Simulation summary

* trigonal CdGa2HfO6 [No. 164], (11-20) surface, 3.4 Å film: HSE06 mean nearest-neighbour distance 1.911 Å, film thickness (nucleus to nucleus) 2.342 Å, minimum nearest-neighbour distance 1.786 Å
* hexagonal CaLaPd4Ge2 [No. 187], (11-20) surface, 4.3 Å film: HSE06 N(E) within ~0.2 eV of E_F 0.396 states/eV per atom
* Hf4CN [I41md], (110) surface, 5.3 Å film: HSE06 (remark: doubtful: it includes the strain energy of another functional's geometry) surface energy per unit area 2.59 J/m²
* Cd4GeSiO8 [P2/m], neutral O vacancy (next to 1 Si), 28-atom cell, from the pure elements: HSE06 (remark: doubtful: it includes the strain energy of another functional's geometry) ΔE_f 4.08 eV
* orthorhombic CdZnO2 [No. 33]: HISS calculated E_g (direct) 2.438 eV
* hexagonal ScTi3 [No. 194], neutral interstitial Ti (Ti(i)), 24-atom cell: PBEsol N(E) within ~0.4 eV of E_F 1.243 states/eV per atom
* monoclinic Nb2AsP [No. 5], Mo-for-Nb substitution (Mo(Nb)) (site 5 of 5), 1 in 16: SCAN+rVV10 (remark: doubtful: it includes the strain energy of another functional's geometry) substitution energy 1.08 eV
* rhombohedral NiSnO3 [No. 161], Cu-for-Ni substitution (Cu(Ni)), 1 in 8: HSE06 (remark: doubtful) calculated largest spacing between adjacent energy levels near the Fermi level 2.480 eV
* monoclinic BaCoSO [No. 11], Sr-for-Ba substitution (Sr(Ba)), 1 in 8: HSE06 lattice parameter a 3.978 Å, length of lattice vector b 6.070 Å, c 6.677 Å, mean dopant-site bond length (CN = 4) 2.789 Å, relative variation of the volume per atom -1.248 %
* tetragonal Y3Ag2In [No. 123], (110) surface, 10.2 Å film: HSE03 N(E) within ~0.2 eV of E_F 0.721 states/eV per atom
* rhombohedral NiCuAl3 [No. 160], (11-20) surface, 4.2 Å film: HISS (remark: doubtful: it includes the strain energy of another functional's geometry) surface energy per unit area 1.53 J/m²
* cubic Ta2WMo [No. 225], vanadium-for-Mo substitution, 1 in 8: rSCAN (remark: doubtful: it includes the strain energy of another functional's geometry) substitution energy 0.36 eV